formula  symmetry  method  computed band gap [eV]  measured
SnB4O7  Pmn21  an optimally tuned hybrid with spin-orbit coupling  6.19  -
geikielite (magnesium titanate)  -  HSE06  5.37  band gap 3.7 eV (298 K)
Mg3ZnTe4  I-42m  DD-r2SCANH with spin-orbit coupling  3.36  -
Sb8Se9S3  P-1  HSE06  1.48  -